orthorhombic Mg₂SiO₄(010) on SiO₂(001) (P4₁2₁2)
functional: r2SCAN+rVV10
d_min (film–substrate): 1.62 angstrom

Cmcm CrB(111) on F-43m ZnS(110)
functional: r2SCAN+rVV10
d_min (film–substrate): 1.87 angstrom
interface dipole Δ: 0.816 eV

cubic TiC(100) on orthorhombic Mg₂SiO₄(100)
functional: r2SCAN+rVV10
d_min (film–substrate): 2.16 angstrom
interface dipole Δ: 1.18 eV

Fm-3m TiN(100) on Fm-3m MgO(100)
functional: r2SCAN+rVV10
d_min (film–substrate): 2.14 angstrom
interface dipole Δ: 1.14 eV